Calculated properties

Task: estimate the HSE06 + SOC result for mobile electrons in strontium bismuth zirconium oxide SrBi2ZrO6 [R3].
Answer: 300 K Seebeck coefficient when doped to 1e+18 carriers per cubic centimeter -586 μV/K, 300 K Seebeck coefficient when doped to 1e+19 carriers per cubic centimeter -389 μV/K, 300 K Seebeck coefficient when doped to 1e+20 carriers per cubic centimeter -200 μV/K and 300 K Seebeck coefficient when doped to 1e+21 carriers per cubic centimeter -54 μV/K

Q: What does r2SCAN give for zinc diselenite [Pbcn]?
A: The phonon frequency ω of the mode with the highest Raman intensity is 843 cm^-1, the percentage of the total Raman spectral area in the strongest line is 27, the Raman efficiency of the strongest peak is 690 ×10⁻⁹ per cm per sr, the total Raman scattering efficiency is 2600 ×10⁻⁹ per cm per sr and the mean ε_∞ is 3.88.